Computed values

1. GaP (gallium phosphide), interstitial Al atom: r²SCAN (remark: the guest may have taken a host atom's site) nearest-neighbour Al–P distance, charge state +1 2.31 angstrom